Calculated properties

DFT (r2SCAN) gives Sb for Si in plane 3 (site 1, with 4 Si as neighbours) at a contact of amorphous Ni0.50Si0.50 on Si, sample 3 a ΔV (doped − undoped) of 8.27 Å^3, a residual energy after dopant removal of 0.0012 eV and an absolute residual ΔV after dopant removal of 0.23 Å^3.
DFT (r2SCAN) gives substitutional Al on Si site 2 (1 Ti, 2 Ge and 2 Si neighbors) in plane 1 of the amorphous Ti0.33(Si,Ge)0.67/Si0.5Ge0.5 interface (sample 2) a ΔV (doped − undoped) of 3.32 Å^3, a residual energy after dopant removal of -6e-05 eV and an absolute residual ΔV after dopant removal of 0.060 Å^3.
DFT (r2SCAN) predicts that Al substituting for Si in plane 4 (site 8, 4 Si neighbors) at the a-Ti0.50Si0.50/Si interface, wide sample 7 has a ΔV (doped − undoped) of 2.28 Å^3, a residual energy after dopant removal of 0.00073 eV and an absolute residual ΔV after dopant removal of 0.24 Å^3.
DFT (r2SCAN) gives Sn for Si in the film (site 2, with 5 Ti and 2 Si as neighbours) at a contact of amorphous Ti0.50Si0.50 on Si, sample 4 a ΔV (doped − undoped) of 9.17 Å^3, a residual energy after dopant removal of 7e-05 eV and an absolute residual ΔV after dopant removal of 0.18 Å^3.